Computed values

Crystal  Symmetry  Case  Method  Binding energy of the complex (positive if bound) for (Ti(Hf)–Zr(Hf))⁺ from Ti(Hf)⁺ + Zr(Hf)⁰ [eV]  Binding energy of the complex (positive if bound) for (Ti(Hf)–Zr(Hf))⁰ from Ti(Hf)⁰ + Zr(Hf)⁰ [eV]  Binding energy of the complex (positive if bound) for (Ti(Hf)–Zr(Hf))⁻ from Ti(Hf)⁻ + Zr(Hf)⁰ [eV]  Binding energy of the complex (positive if bound) for (Ti(Hf)–Zr(Hf))²⁻ from Ti(Hf)²⁻ + Zr(Hf)⁰ [eV]
hafnium dioxide  Pca2₁, #29  Zr–Ti defect pair (Zr(Hf)–Ti(Hf))  r²SCAN  0.02  0.01  0.02  0.05